RPBE//rev-vdW-DF2 gives the elementary step Ir(CH2CHCH2)3* + O* ⟶ Ir(CH2CHCH2)2(CH2CCH2)* + OH* on O-precovered Ir(211) at 7.7 O per nm² (1.82 nm² cell) (remark: the surface itself rearranges; the layer rearranges into a higher form than its reference, and a lower one may exist; it binds differently on the clean surface; the clean surface's cell may differ in width) a difference in gas-referenced transition-state energy between the covered and clean surfaces (covered − clean) of 4.24 eV.
LDA gives tetragonal (P42/nmc) HfO2 with Tb on 6.25% of the cation sites and compensating vacancies on 1.56% of the O sites (stress-free, one quasi-random Hf30Tb2O63 cell) (remark: not checked against measurements) a pseudocubic short-axis length of 5.022 Å, an intermediate pseudocubic lattice constant of 5.035 Å and a largest of the three pseudocubic cell lengths of 5.084 Å.